First-principles data

We ran rev-vdW-DF2 on the reaction MoCp2Cl2* → Mo(cyclo[CCHCHCHCH])CpCl2* + H* on Mo(110) (remark: this method missed its lab check; it probably has a faster way to split; no saddle, as the path falls straight to the products; further bonds break past the saddle; the top lies below the separated reactants or products) and found that its maximum energy along the proposed reaction path, relative to the adsorbed reactant is -0.03 eV and its barrier along the proposed path, relative to the gas-phase reactant is -3.31 eV.